Computed values

Q: What does r2SCAN molecular dynamics give for one impact of a neutral 25 eV Ar atom on β-Si3N4 (0001) face with 6.0 NH2/nm² plus 6.0 NH/nm², after 4.0/nm² of the NH2 were swapped for F (normal impact, aimed 0.1 Å from the top Si atom, perpendicular distances of the path 0.54 Å to H 0.8 Å above the top and 0.95 Å to N level with the top, slab temperature 0 K, depth zero at the host's highest atom, positive into the slab, negative above) (remark: the total energy wasn't well conserved; one trajectory, not a mean)?
A: The slab KE at t = 184.4 fs is 7.03 eV and the slab KE at t = 265.3 fs is 5.53 eV.

Q: What does r2SCAN molecular dynamics give for one impact of a neutral 25 eV Ar atom on H-terminated Si(111) with 7.8 H per nm² replaced by Br (normal incidence, aimed 0.1 Å from the highest Si atom, on a line passing 0.10 Å from an Br 2.2 Å above the top and 0.10 Å from an Si at the top, slab at 0 K, depths below the host's highest atom, negative above it) (remark: one trajectory, not a mean)?
A: The slab KE at t = 1.2 fs is 0.00 eV, the slab KE at t = 7.1 fs is 0.00 eV, the slab KE at t = 13 fs is 0.00 eV, the slab KE at t = 19.2 fs is 0.14 eV, the slab KE at t = 26.8 fs is 5.69 eV and the slab KE at t = 33.9 fs is 15.67 eV.